Calculated properties

We ran isotropic Eliashberg theory in r2SCAN on LiPdCuGe (lithium palladium copper germanide) (space group F-43m, #216) and found that its isotropic Migdal–Eliashberg critical temperature is 3.0 K.

We ran isotropic Eliashberg theory in PBEsol on SrNiSb (strontium nickel antimonide) (space group I4<sub>1</sub>md, #109) and found that its isotropic Migdal–Eliashberg critical temperature is 0.0 K.

We ran isotropic Eliashberg theory in PBEsol on the La-Th-In compound La<sub>2</sub>ThIn (space group P4/mmm, #123) and found that its isotropic Migdal–Eliashberg critical temperature is 8.4 K.

When the Ba-Mg-Pd-Pt compound BaMg<sub>2</sub>PdPt (space group I4mm, #107) is calculated with isotropic Eliashberg theory in PBEsol, the isotropic Migdal–Eliashberg critical temperature is 0.0 K.

When SrNiP (strontium nickel phosphide) (space group P-6m2, #187) is calculated with isotropic Eliashberg theory in PBEsol, the isotropic Migdal–Eliashberg critical temperature is 0.0 K.

We ran isotropic Eliashberg theory in PBEsol on the Ti-Mo-Ga compound Ti<sub>2</sub>MoGa (space group Fm-3m, #225) and found that its isotropic Migdal–Eliashberg critical temperature is 0.0 K.

When Cu<sub>2</sub>SrGeAs (space group I4mm, #107) is calculated with isotropic Eliashberg theory in PBEsol, the isotropic Migdal–Eliashberg critical temperature is 0.0 K.

When Re<sub>2</sub>AlSi<sub>2</sub> (rhenium aluminum silicide) (space group I4/mmm, #139) is calculated with isotropic Eliashberg theory in PBEsol, the isotropic Migdal–Eliashberg critical temperature is 0.9 K.

In the lab, LaIrSi2 (Cmcm) shows a superconducting temperature of 2.03 K (oC16 (CeNiSi2 type)). We ran isotropic Eliashberg theory in r2SCAN on LaIrSi<sub>2</sub> (lanthanum iridium silicide) (space group Cmcm, #63) and found that its isotropic Migdal–Eliashberg critical temperature is 3.2 K.

Experiment gives RhTe2 (C2, Pa-3) a superconducting temperature of 1.51 K. We ran isotropic Eliashberg theory in PBEsol on 1T-rhodium ditelluride (space group P-3m1, #164) and found that its isotropic Migdal–Eliashberg critical temperature is 2.8 K.

When the Li-Au-Bi compound LiAuBi (space group F-43m, #216) is calculated with isotropic Eliashberg theory in PBEsol, the isotropic Migdal–Eliashberg critical temperature is 0.2 K.

We ran isotropic Eliashberg theory in PBEsol on the Th-Sn compound ThSn (space group Fm-3m, #225) and found that its isotropic Migdal–Eliashberg critical temperature is 0.0 K.

When In<sub>2</sub>Te (indium telluride) (space group P-3m1, #164) is calculated with isotropic Eliashberg theory in PBEsol, the isotropic Migdal–Eliashberg critical temperature is 1.1 K.

When the Sr-Mg compound Sr<sub>7</sub>Mg (space group P4/mmm, #123) is calculated with isotropic Eliashberg theory in PBEsol, the isotropic Migdal–Eliashberg critical temperature is 0.0 K.

When TlPb3Se3S (space group Pm-3m) is calculated with isotropic Eliashberg theory in PBEsol, the isotropic Migdal–Eliashberg critical temperature is 4.7 K.

When the Sr-Co-Sn compound SrCoSn<sub>3</sub> (space group I4mm, #107) is calculated with isotropic Eliashberg theory in PBEsol, the isotropic Migdal–Eliashberg critical temperature is 0.0 K.

When PdGaGe (palladium gallium germanide) (space group F-43m, #216) is calculated with isotropic Eliashberg theory in PBEsol, the isotropic Migdal–Eliashberg critical temperature is 2.0 K.

We ran isotropic Eliashberg theory in PBEsol on PdBiSb (palladium bismuth antimonide) (space group P2<sub>1</sub>3, #198) and found that its isotropic Migdal–Eliashberg critical temperature is 0.1 K.

When CaOsB (calcium osmium boride) (space group P4/nmm, #129) is calculated with isotropic Eliashberg theory in PBEsol, the isotropic Migdal–Eliashberg critical temperature is 0.4 K.

When Nb<sub>6</sub>SnSb (niobium tin antimonide) (space group Pm-3, #200) is calculated with isotropic Eliashberg theory in r2SCAN, the isotropic Migdal–Eliashberg critical temperature is 20.2 K.

We ran isotropic Eliashberg theory in PBEsol on the Ra-Cu-Zn compound Ra<sub>2</sub>CuZn (space group R3m, #160) and found that its isotropic Migdal–Eliashberg critical temperature is 0.0 K.

Measurements on Zr3Al (Pm-3m) find a superconducting temperature of 0.72 K (Cu3Au type). We ran isotropic Eliashberg theory in PBEsol on the Zr-Al compound Zr<sub>3</sub>Al (space group Pm-3m, #221) and found that its isotropic Migdal–Eliashberg critical temperature is 0.4 K.

We ran isotropic Eliashberg theory in PBEsol on the Ti-Nb-Ga compound Ti<sub>2</sub>NbGa (space group Cmcm, #63) and found that its isotropic Migdal–Eliashberg critical temperature is 1.0 K.

When titanium monosilicide (space group Cmcm, #63) is calculated with isotropic Eliashberg theory in PBEsol, the isotropic Migdal–Eliashberg critical temperature is 0.0 K.